Computed values

HSE06 predicts that the (11-20) surface of CsSnSb [P63mc] (6.7 Å film) has a calculated VBM–CBM gap of 1.09 eV.
N12 gives the (11-20) surface of KLiTlSb [R3m] (7.1 Å film) an ionization energy of 3.16 eV.
HISS predicts that a NiPt$_2$Si$_4$(11-20) slab [No. 166] (3.8 Å thick film) has an E$_{vac}$ − E$_F$ of 5.10 eV.
r2SCAN predicts that arsenic on the sulfur site ($\mathrm{As_{S}}$) in FeLiCsS$_2$ [No. 67] (substitution level 1/12) has a total spin magnetic moment of the cell of 23 μ_B and a largest on-site spin moment of 3.396 μ_B.
PBEsol gives RhNiAl2 [Fm-3m] a bulk elastic modulus of 190 GPa.
PBEsol gives the neutral germanium self-interstitial ($\mathrm{Ge_{i}}$) in ordered Sn$_{0.5}$Ge$_{0.1}$Si$_{0.4}$ [No. 8] (cell size N$_{atoms}$ = 30) a calculated E$_{gap}$ (HOMO-LUMO) of 0.000 eV.
HSE06 gives neutral Cu in an interstitial position (Cu_i) in indium gallium aluminum nitride In4GaAlN6 [R3, no. 146] (24-atom cell, from the pure elements) (remark: doubtful: it includes the strain energy of another functional's geometry) a formation enthalpy of 3.79 eV.
r2SCAN predicts that a (10-11) film of Ti3In2 (about 8 Å thick ({411} on the underlying cubic axes), with Cd for the outermost In) (remark: doubtful) has an E$_{vac}$ − E$_F$ of 4.05 eV.
HSE06 gives a neutral Y-on-Mg antisite in MgYHgTl [F-43m] (32-atom cell, from the pure elements) (remark: doubtful: it includes the strain energy of another functional's geometry) a formation enthalpy of -0.22 eV.
PBEsol predicts that YZnAl [P-62m] has an enthalpy of formation of -0.48 eV atom⁻¹.
r²SCAN+rVV10 predicts that the neutral selenium self-interstitial ($\mathrm{Se_{i}}$) in MoW$_3$S$_7$Se [No. 6] (cell size N$_{atoms}$ = 24) (remark: doubtful: the cells may differ in a second way, such as a distortion that only some of them made, so their differences needn't come from the stated change) has a calculated largest gap near E$_F$ of 0.498 eV and a calculated E$_{gap}$ (HOMO-LUMO) of 0.498 eV.
HISS+SOC gives a freestanding sheet of YHBrI [No. 164] (2L) an electron affinity (EA) of 2.53 eV.
DD-r²SCANH gives CoAgRb$_2$Cl$_6$ [No. 225] (remark: doubtful: the k-points may have missed a band edge, or a crossing of bands) a calculated largest gap near E$_F$ of 3.170 eV and a calculated E$_{gap}$ (HOMO-LUMO) of 3.170 eV.
r2SCAN gives a neutral Se vacancy (next to 3 Ba and 3 Ca) in BaCa3Se4 [P63/mmc] (48-atom cell) a mean outward NN displacement Δr around the defect of -0.007 angstrom and a maximum displacement of a host atom from its unrelaxed position of 0.022 angstrom.
PBEsol predicts that a Zn$_2$Ba$_3$Ge$_4$(001) slab [No. 12] (8.9 Å thick film) has a calculated VBM–CBM gap of 0.00 eV.
r²SCAN+rVV10 gives a neutral Sc-on-Pd antisite in Sc4PdNi2Ag [R-3m] (32-atom cell, from the pure elements) a formation enthalpy of 2.90 eV.
PBEsol predicts that the (10-10) surface of Fe5Si [P-3m1] (10.2 Å film) has a N(E) within ~0.2 eV of E$_F$ of 0.892 states/eV per atom, a spin polarization near the Fermi level of -22.47 % and a largest on-site spin moment of 2.603 μ_B.
r²SCAN+D3(BJ) predicts that a neutral Sn-on-S antisite (site 1 of 2) in SnPt3S4Se4 [P-3m1] (36-atom cell) has a calculated largest gap near E$_F$ of 0.261 eV and a calculated E$_{gap}$ (HOMO-LUMO) of 0.000 eV.
r2SCAN gives a MnSrCs$_2$Br$_6$(10-10) slab [No. 164] (20.0 Å thick film) a magnetic moment per atom of 0.50 Bohr magnetons per atom.
r2SCAN predicts that a ZnCdSSe(010) slab [No. 6] (14.1 Å thick film) has a surface energy of 0.34 J m-2.
HSE06 gives a thin (010)-oriented layer of NiNb$_5$ (≈13-Å-thick layer, film plane {110} in the underlying cubic frame, outermost Nb exchanged for V) a calculated VBM–CBM gap of 0.00 eV.
PBEsol predicts that a neutral lanthanum monovacancy ($\mathrm{V_{La}}$) in LaBaNO [No. 26] (supercell size: 32 atoms, reference: pure elements) has a formation enthalpy of 7.00 eV.
PBEsol gives Ni$_3$Co$_2$ [No. 166] a minimum optical phonon frequency ω$_{min}$ at the Γ point (imaginary modes negative) of 96.38 1/cm.
rMS-RPBEl predicts that As substituting for P in BaMg2P2O8 [R-3] (12.5% As) has a calculated largest gap near E$_F$ of 5.615 eV and a calculated E$_{gap}$ (HOMO-LUMO) of 5.615 eV.
r2SCAN predicts that Ge substituting for Ga (8-fold site) in La2YPt4Ga3 [C222] (1 in 9) has a N(E) within ~0.4 eV of E$_F$ of 0.589 states/eV per atom.
PBEsol gives a Zr$_3$Se$_2$(100) slab [No. 139] (5.5 Å thick film) (remark: doubtful) a N(E) within ~0.2 eV of E$_F$ of 0.911 states/eV per atom.
LDA gives an ordered Mg$_{0.2}$Zn$_{0.8}$Se(100) slab [No. 82] (18.0 Å thick film) an electron affinity (EA) of 4.86 eV.
PBEsol predicts that an AgMgBa(100) slab [No. 139] (4.7 Å thick film) has an E$_{vac}$ − E$_F$ of 2.60 eV.
SevenNet-0 (machine-learned potential) gives PtCoLa$_2$Ge$_4$ [No. 38] (remark: without LO-TO splitting) an ω$_{max}$(Γ) of 237 1/cm.
HSE06 gives Sc8Te3Se [Amm2] an atomic volume of 21.7 Å³ per atom.
BEEF-vdW predicts that Ti$_3$Ta$_4$HfSi$_4$ [No. 38] has an enthalpy of formation of -0.64 eV atom⁻¹.
PBEsol gives Mg substituting for Ti in TiCu2 [P6/mmm] (1 in 9) a N(E) within ~0.4 eV of E$_F$ of 0.663 states/eV per atom.